Simulation summary

SnO₂ [P3₁21, trigonal], (0001) facet, 12.5 Å film | HSE06@PBE | ionization potential (IP) 8.7 eV [experimental value: SnO2 (P42/mnm): ionisation energy 8.6 eV]
W₃GeSi₅ [Fmm2, orthorhombic], (010) facet, 20.5 Å film | optB88-vdW (remark: doubtful: it includes the strain energy of another functional's geometry) | surface formation energy 2.4 J/m²